Computed values

Hf2SnNbSe8 (P3m1, no. 156) by DFT (LDA) (remark: doubtful: it includes the strain energy of another functional's geometry) → formation enthalpy -1.0 eV/atom
Li3BrICl (Cc) by DFT (r2SCAN) → mean nearest-neighbour (NN) distance of iodine for a coordination number of 4 2.756 angstrom, mean nearest-neighbour (NN) distance of chlorine for a coordination number of 4 2.399 angstrom